According to PET-OMat-S (machine-learned potential), Ta8Zn (I4/mmm) has a c$_{44}$ of 71.05 GPa and an isotropic Poisson ratio (VRH) of 0.376.
At the MACE-MPA-0 (machine-learned potential) level, tetragonal Cr1 Pd3 Ti4 (P4/mmm, No. 123) shows a c$_{44}$ of 57.95 GPa, an isotropic Poisson ratio (VRH) of 0.373, a longitudinal wave velocity of the polycrystalline aggregate of 5.220 km/s, a speed of sound (shear waves, polycrystal) of 2.350 km/s and a Debye temperature (elastic) of 318.5 K.